DFT results

monatomic iodine adsorbed on the Si-terminated (112) facet of tetragonal-phase MoSi₂ after adsorption of 14.5 oxygen atoms per square nanometer, 1.24 nm² cell
functional: optB88-vdW//rev-vdW-DF2
remark: the same calculation in rev-vdW-DF2 missed its lab check on clean surfaces; the surface itself rearranges; the layer has a lower arrangement that the search missed; may include a further rebuilding of the surface
adsorption energy E_ads (negative = bound): -2.89 eV
coverage-induced change in adsorption energy from the clean surface (positive if weaker): -0.16 eV

Ru on W's site beside a vacancy of Se in free-standing monolayer 2H-WSe2
functional: r2SCAN+rVV10
remark: not checked against measurements
binding energy E_b (neutral pair from neutral constituents, positive means attraction): 1.27 eV

amorphous SiO2 with 4.1 OH per nm², RuO4 adsorbed on a full inhibitor layer of CF3COOH (bound by CF3COOH + OH* → C2O2F3* + H2O; 3.4 per nm²), less one molecule per cell,, 1.45 nm² cell
functional: HSE06-D3(BJ)//r2SCAN+rVV10
remark: not checked against measurements; one patch of a glass that a learned potential made; the slab has a lower form
E_ads of the molecule (negative = bound): -0.51 eV

bare amorphous InGaZnO4, Cl atom (bonded to Ta; Cl-Ta 2.26 Å; one of 2 alike) of intact adsorbed TaCl5, coverage 0.86 per nm²
functional: PBEsol ΔSCF on r2SCAN+rVV10 geometries
remark: not checked against measurements; one small patch, and a learned potential made the glass; partly dissociated, with a bond stretched by over 18%; a bond of the surface opens
Cl 2p3/2 XPS chemical shift with respect to the Cl atom of gas-phase TaCl₅ that is bound to Ta and lies 2.27 Å from its non-hydrogen neighbour: -0.98 eV

rock-salt MgO with 1 Be for Mg in 16 formula units, (111) film at -1% biaxial strain, space group Cm, pseudocubic axes a ≤ b ≤ c
functional: PBEsol
remark: not checked against measurements; includes local shifts around the defects
average a-axis polar displacement of magnesium atoms: 0.016 Å
mean Mg polar displacement along the b axis: 0.016 Å
mean Mg polar displacement ⟨u_c⟩: 0.017 Å
ionic polarization calculated from formal charges: 10.6 μC/cm2

gaseous GaH2(NHMe), name: dihydrido(methylamido)gallium
functional: ωB97M-V//ωB97X-D3(BJ)
remark: the ion is at best metastable
Ga 4p character of the excess-electron orbital in the relaxed anion: 64 %
Ga 4s character of the excess-electron orbital in the relaxed anion: 12 %
N 2p character of the excess-electron orbital in the relaxed anion: 10 %
H 1s character of the excess-electron orbital in the relaxed anion: 7 %
fraction of the excess-electron orbital not spanned by the occupied free-atom shells at the anion equilibrium geometry: 6 %
r_rms of the extra electron's orbital in the relaxed anion: 2.3 Å

SiH₃F on the Si-terminated (111) surface of NiSi₂
functional: rev-vdW-DF2
remark: this method missed its lab check
adsorption energy E_ads (negative = bound): -0.25 eV
E_form (ref. HF(g), SiH₄(g), H₂(g)): -1.35 eV

surface reaction BHF_ads → BH_ads + F_ads on single-crystal Mo(111)
functional: r2SCAN+rVV10//rev-vdW-DF2
remark: not checked against measurements
energy of reaction with all species adsorbed separately: -0.30 eV

bare monoclinic-phase ZrO₂ (1̄11) substrate, C atom (bonded to 3 H and O) of intact adsorbed MeOH, coverage 0.75 per nm²
functional: r2SCAN+rVV10
minimum C–H bond length: 1.09 Å
largest bonded C–H distance: 1.10 Å
C–O bond length: 1.43 Å
z − z(top heavy atom of the adsorbate-free surface): 1.8 Å

free pair of neutral chromium and tin atoms, lowest electronic state found, classical scattering by the repulsive part of the potential, by centre-of-mass energy
functional: scalar-relativistic LDA
remark: not checked against measurements
σ_MT(E = 100 eV): 4.47 Å²
σ_MT(E = 300 eV): 2.73 Å²
σ_MT(E = 1000 eV): 1.43 Å²
σ_MT(E = 3000 eV): 0.756 Å²

surface reaction CHCHCCH₂O_ads → CCHCCH₂O_ads + H_ads on single-crystal Ru(101̄1)
functional: harmonic transition-state theory on optB88-vdW//rev-vdW-DF2
remark: the same calculation in rev-vdW-DF2 missed its lab check on barriers
lg(k_fwd/s⁻¹) at 200 °C: 5.8
lg(k_fwd/s⁻¹) at 300 °C: 7.1
lg(k_fwd/s⁻¹) at 400 °C: 8.0
common logarithm of the rate constant of the back reaction in s⁻¹ per site, at 300 °C and unit coverages: 6.1

sublimation Ga3(C6H14Sb)3(Me)6(s) → Ga3(C6H14Sb)3(Me)6(g) (C6H14Sb has SMILES C[CH](C)[Sb-][CH](C)C), molecular crystal, space group P21/c, 4 formula units per primitive cell
functional: PBE0-D4//rev-vdW-DF2
remark: the same calculation in rev-vdW-DF2 missed its lab check on differences between like compounds
E_sub (no ZPE or thermal corrections): 141.9 kJ mol⁻¹
Δ_subH at 298 K (approximated by static Δ_subE − 2RT): 136.9 kJ mol⁻¹
D4 dispersion correction to the static sublimation energy: 164.6 kJ mol⁻¹